Simulation summary

According to r²SCAN+rVV10//rev-vdW-DF2, the reaction CH3O* → CH3* + O* on Mo(111) (remark: the same calculation in rev-vdW-DF2 missed its lab check) has an ETS − EIS, with the adsorbed reactant as initial state of 1.37 eV.
According to r²SCAN+rVV10//rev-vdW-DF2, the reaction RhCl(CO)2* → Rh(CO)2* + Cl* on Rh(111) precovered with 6.0 O per nm² (1.01 nm² cell) (remark: the same calculation in rev-vdW-DF2 missed its lab check on clean surfaces' barriers; the barrier may be too high, as the path starts above the reactants' lowest state; the layer rearranges into a higher form than its reference, and a lower one may exist; the slab's lower magnetic state isn't used) has an ETS − EIS, with the adsorbed reactant as initial state of 0.69 eV, a transition-state energy relative to the gas-phase reactant of -2.25 eV and a TS energy shift, covered minus clean surface, gas-referenced of 1.63 eV.
At the rev-vdW-DF2 level, the decomposition step of surface-bound cyclic C(CH2CH3)CH2CH2CHCHCH to cyclic C(CH2CH3)CH2CHCHCHCH plus adsorbed H on Ru(10-15) (remark: this method missed its lab check) shows an ETS − EIS, with the adsorbed reactant as initial state of 0.26 eV and a transition-state energy relative to the gas-phase reactant of -2.91 eV.